Calculated properties

1T-silicon ditelluride in P3̄m1; BEEF-vdW; average volume per atom 29.4 Å^3/atom
V9Nb2 in C2/m; PET-MAD-S 1.6 (machine-learned potential); average volume per atom 14.4 Å^3/atom
triclinic NaGaCl₃Br in P1; MACE-MPA-0 (machine-learned potential); average volume per atom 34.0 Å^3/atom
D022 NbAl3 in I4/mmm; r2SCAN; average volume per atom 15.7 Å^3/atom
Ir4Sb4TeS3 in R3; HSE06; average volume per atom 19.3 Å^3/atom
tetragonal Ta₅W₃ in P4/mmm, -1.6% uniaxial strain along [001]; PBEsol; average volume per atom 16.7 Å^3/atom
HgCd4S3Se2 in Imm2; PET-MAD-S 1.6 (machine-learned potential); average volume per atom 26.9 Å^3/atom
HfSnO4 in P-4m2; r2SCAN; average volume per atom 11.2 Å^3/atom